DFT results

## Zn$_{2}$Be$_{3}$GeSi$_{4}$N$_{10}$ in No. 26
HSE06 results
energy of formation: -0.96 eV per atom

## AgTa3V2O13 in R-3c
PBEsol results
energy of formation: -2.43 eV per atom

## Ca$_{2}$HfZrN$_{4}$ in No. 10
r2SCAN results
energy of formation: -1.79 eV per atom

## ScAlN$_{2}$ in No. 156
HSE06 results
energy of formation: -1.57 eV per atom

## ZnAl$_{6}$As$_{4}$Se$_{4}$ in No. 113
r2SCAN+rVV10 results
energy of formation: -0.77 eV per atom

## calcium magnesium orthosilicate olivine
r2SCAN results
energy of formation: -3.23 eV per atom
experiment: formation enthalpy = -2262.7 kJ/mol (monticellite, 298.15 K)

## Li2ZnSnS4 in C2/m
r2SCAN+rVV10 results
energy of formation: -0.93 eV per atom

## Cu$_{16}$GaB$_{15}$S$_{32}$ in No. 81
r2SCANh results
energy of formation: -0.49 eV per atom

## Sr$_{2}$Bi$_{2}$HfTa$_{2}$O$_{12}$ in No. 7
r2SCAN+rVV10 results
energy of formation: -2.93 eV per atom

## Al$_{5}$O$_{6}$(AsO$_{4}$) in No. 31
r2SCAN results
energy of formation: -2.85 eV per atom

## Sr$_{2}$La$_{2}$O$_{5}$ in No. 166
r2SCAN+rVV10 results
energy of formation: -3.34 eV per atom

## Sr$_{2}$(SeO$_{4}$)$_{2}$·H$_{2}$O in No. 152
r2SCAN results
energy of formation: -1.67 eV per atom

## Pd6PtGeTe2 in I4mm
r2SCAN results
energy of formation: -0.25 eV per atom

## CuAlGe$_{2}$N$_{4}$ in No. 7
r2SCAN results
energy of formation: -0.44 eV per atom

## Au8Al16H in Imm2, no spin
r2SCAN results
energy of formation: -0.42 eV per atom

## Li2Be8C3N2 in R-3m
r2SCAN results
energy of formation: -0.56 eV per atom

## NaGaSiO$_{4}$ in No. 173
r2SCAN results
energy of formation: -2.52 eV per atom

## Ga$_{2}$AlN$_{3}$ in No. 44
r2SCAN+rVV10 results
energy of formation: -1.02 eV per atom

## LiFeAsO3 in P1
r2SCAN+U results
energy of formation: -1.62 eV per atom

## Sc3GaO6 in P21/m
r2SCAN+rVV10 results
energy of formation: -3.39 eV per atom

## manganese ferrocyanide in No. 162
r2SCAN results
energy of formation: 0.01 eV per atom

## RhTe in P63/mmc
r2SCAN results
energy of formation: -0.34 eV per atom

## MgIn$_{2}$SeS$_{3}$ in No. 12
r2SCAN+rVV10 results
energy of formation: -1.01 eV per atom

## Cs$_{3}$Pt$_{6}$Ge$_{4}$Si$_{2}$ in No. 69
r2SCAN results
energy of formation: -0.53 eV per atom

## SmTa$_{26}$C$_{27}$ in No. 8
r2SCAN results
energy of formation: -0.55 eV per atom

## SrGaPO in R3m
r2SCAN+rVV10 results
energy of formation: -1.81 eV per atom

## Ir2ZnB2 in I4/mmm
revTPSS results
energy of formation: -0.23 eV per atom

## Sr$_{7}$Ru$_{2}$O$_{12}$ in No. 18
r2SCAN results
energy of formation: -2.43 eV per atom

## Hf$_{4}$NbC$_{4}$N in No. 8
r2SCAN results
energy of formation: -1.20 eV per atom

## Ti$_{2}$TcFe in No. 123, no spin
r2SCAN results
energy of formation: -0.36 eV per atom

## Ca8Ni15SiO24(O2)8 in Cm
r2SCAN+U results
energy of formation: -1.45 eV per atom

## ZrIr2Zn in Fm-3m
r2SCAN results
energy of formation: -0.73 eV per atom